{"formula": "orthorhombic TiGeSi", "sg": "F222", "case": "(110) face, 6.4 Å film", "xc": "DFT (PBE)", "γ_surf [J/m²]": 1.51}
{"formula": "InGaN2", "sg": "R-3m", "case": "(010) surface, 7.9 Å film", "xc": "MACE-MPA-0 (machine-learned potential)", "γ_surf [J/m²]": 1.27}
{"formula": "orthorhombic Ru2Pt", "sg": "Immm", "case": "(010) face, 3.8 Å film", "xc": "BLYP", "remark": "doubtful: it includes the strain energy of another functional's geometry", "γ_surf [J/m²]": 2.12}
{"formula": "orthorhombic ordered In0.5Al0.5N", "sg": "Pmn21", "case": "(100) face, 4.9 Å film", "xc": "DFT (PBEsol)", "γ_surf [J/m²]": 1.78}
{"formula": "MnP-type rhodium germanide", "case": "(001) face, 6.5 Å film", "xc": "DFT (PBE)", "remark": "doubtful: it includes the strain energy of another functional's geometry", "γ_surf [J/m²]": 1.51}
{"formula": "fcc platinum", "case": "(001) face, 4.0 Å film", "xc": "SevenNet-l3i5 (machine-learned potential)", "γ_surf [J/m²]": 1.80, "measured": "Pt (Fm-3m): mean surface energy = 2.28 J/m² (polycrystal)"}
{"formula": "tetragonal Al2Pd3", "sg": "I4/mmm", "case": "(110) face, 6.5 Å film", "xc": "MEAM (force field)", "γ_surf [J/m²]": 1.24}
{"formula": "trigonal NiTeSe", "sg": "P3m1", "case": "(11-20) face, 5.6 Å film", "xc": "DFT-LDA", "γ_surf [J/m²]": 0.86}
{"formula": "CsRbCl2", "sg": "P-3m1", "case": "(10-10) surface, 4.0 Å film", "xc": "DFT (PBEsol)", "γ_surf [J/m²]": 0.15}
{"formula": "trigonal ordered Cd0.5Zn0.5Te", "sg": "P3m1", "case": "(11-20) face, 8.8 Å film", "xc": "rev-vdW-DF2", "γ_surf [J/m²]": 0.27}
{"formula": "bcc Fe", "sg": "Im-3m", "case": "(111) surface, 5.7 Å film", "xc": "PET-OMat-S (machine-learned potential)", "γ_surf [J/m²]": 2.78, "measured": "Fe (bcc, Im-3m): mean surface energy = 2.1 J/m²"}
{"formula": "hcp copper", "case": "(0001) face, 12.3 Å film", "xc": "EAM (force field)", "γ_surf [J/m²]": 1.51, "measured": "Cu (Fm-3m): mean surface energy = 1.78 J/m²"}